DFT results

compound  space group  system  functional  result
tetragonal Fe4Co3  I4/mmm, no. 139  -  DFT-r2SCAN  net magnetic moment μ 2.40 Bohr magnetons per atom
tetragonal TiPt2Al5  I4/mmm, no. 139  +2.4% [100] uniaxial strain, lateral dimensions fixed  DFT-r2SCAN  average nearest-neighbour interatomic distance 2.598 Å; minimum distance from Pt to its nearest neighbors 2.510 Å; longest center-to-vertex distance in the Pt coordination polyhedron 2.927 Å
rhombohedral BiVCl6  R-3, no. 148  -  HSEsol  maximum site-projected spin moment 1.877 Bohr magnetons
tetragonal Ru3ZnSi2  P4/mmm, no. 123  -  MS-PBEl  electronic density of states near the Fermi level (within about 0.2 eV) 0.610 states/eV per atom
rhombohedral BaScB2O6  R-3, no. 148  -  SCAN  theoretical band gap 0.00 eV
rhombohedral Ga3AlNSb3  R3m, no. 160  constrained to the Ga3AlNAs3 lattice  DFT (LDA)  theoretical band gap 0.00 eV
Hf4N  Cmce  at 7.5 GPa  DFT-PBEsol  theoretical band gap 0.00 eV
tetragonal FeRuPt4Ni4  P4mm, no. 99  under biaxial strain of +1.5% in the (110) plane  DFT-PBEsol  net magnetic moment μ 0.62 Bohr magnetons per atom
Ti4CrMoNi2  P4/mmm  -  SevenNet-l3i5 (machine-learned potential)  C44 38.31 GPa; Poisson's ratio (Hill) 0.387; v_L (polycrystal) 5.790 km s⁻¹; polycrystalline shear wave velocity 2.484 km s⁻¹; Debye temperature Θ_D from the average sound velocity 344.7 K
Pd8Mn  I4/mmm  spins ferromagnetic  DFT-r2SCAN  net magnetic moment μ 0.75 Bohr magnetons per atom
LaRhSiP  P4/nmm  -  DFT-PBEsol  C33 183.7 GPa; C44 41.88 GPa; Poisson's ratio (Hill) 0.273; v_L (polycrystal) 5.398 km s⁻¹; polycrystalline shear wave velocity 3.017 km s⁻¹; Debye temperature Θ_D from the average sound velocity 372.5 K
monoclinic VNi2Si  P21/m, no. 11  15 GPa  DFT-r2SCAN  electronic density of states near the Fermi level (within about 0.2 eV) 0.588 states/eV per atom
rhombohedral Rb2KAg3Sb2  R-3m, no. 166  under biaxial strain of +2% in the (10-10) plane  PBEsol+D3  theoretical E_g^dir 1.435 eV
trigonal Ba2MnZnO2SeS  P3m1, no. 156  FM ordering  mTASK  maximum site-projected spin moment 4.584 Bohr magnetons
trigonal InGa3PAs3  P3m1, no. 156  -  DFT-HSE06  theoretical band gap 0.84 eV
monoclinic HfZrSeO5  Pm, no. 6  -1% uniaxial deformation along [010]  MVS  theoretical E_g^dir 1.375 eV